Calculated properties

Formula, Space group, System, Theory, Remark, Result
PdTa₂S₂Se₄, C2/m, "2D form, 2 layers", vdW-DF-C09, -, density of states N(E) averaged over approximately EF ± 0.2 eV 0.169 states/eV per atom
NbSSe, R3m, "sheet, 2 layers", vdW-DF-cx, -, density of states N(E) averaged over approximately EF ± 0.2 eV 0.914 states/eV per atom
CrAu₃, Pm3̄m, "(111) face, 9.3 Å film", DFT-PBEsol, doubtful, density of states N(E) averaged over approximately EF ± 0.2 eV 0.676 states/eV per atom
TiSi, Cmmm, "(100) surface, 9.1 Å film", DFT (LDA), -, density of states N(E) averaged over approximately EF ± 0.2 eV 0.845 states/eV per atom
TiNbN₂, I4₁/amd, "(001) face, 4.3 Å film", DFT (r2SCAN), -, density of states N(E) averaged over approximately EF ± 0.2 eV 0.598 states/eV per atom
CoCu, P-6m2, "(11-20) surface, 6.2 Å film", DFT-PBEsol, -, density of states N(E) averaged over approximately EF ± 0.2 eV 1.087 states/eV per atom; spin polarisation near the Fermi level -73.79 %; largest local magnetic moment (spin contribution) 1.853 Bohr magnetons
PdAuSn8, C222, -, r2SCAN+rVV10, -, density of states N(E) averaged over approximately EF ± 0.2 eV 0.353 states/eV per atom
AuInSn, I4mm, "(110) face, 4.7 Å film", DFT-PBE, -, density of states N(E) averaged over approximately EF ± 0.2 eV 0.506 states/eV per atom
In₆Al, C2/m, "(100) face, 17.5 Å film", DFT-PBE, -, density of states N(E) averaged over approximately EF ± 0.2 eV 0.493 states/eV per atom
B11 TiCu, -, "(100) face, 9.4 Å film", DFT-PBEsol, -, density of states N(E) averaged over approximately EF ± 0.2 eV 0.869 states/eV per atom
AgCu, P3m1, "(112̄0) face, 8.2 Å film", DFT (LDA), -, density of states N(E) averaged over approximately EF ± 0.2 eV 0.280 states/eV per atom
scandium monoselenide, -, "thin (001)-oriented layer, about 8 Å thick, with Pb for the outermost Sc", DFT-PBEsol, -, density of states N(E) averaged over approximately EF ± 0.2 eV 0.509 states/eV per atom